When the Se_{Si}–Pt_{Si} center in Si (charge 0, spin 1, about C3v symmetry, nucleus: Pt with 3 Si at 2.31 to 2.32 Å and 1 Se at 2.50 Å, part of the defect and with the most spin) is calculated with HSE06 hybrid DFT (remark: transition-metal guests' couplings missed their lab check; the ground state is unsure; sensitive to the k-mesh; much of the isotropic part may be the PAW potential's error; rough, as it's sensitive to the k-mesh; the orbital term is left out, and may be large), the ¹⁹⁵Pt hyperfine A-tensor eigenvalue closest to zero is -179 MHz, the intermediate-magnitude principal value of the ¹⁹⁵Pt hyperfine tensor is -179 MHz, the largest-magnitude principal value of the ¹⁹⁵Pt hyperfine tensor is -627 MHz and the core-polarization contribution to the isotropic ¹⁹⁵Pt hyperfine coupling is -126 MHz.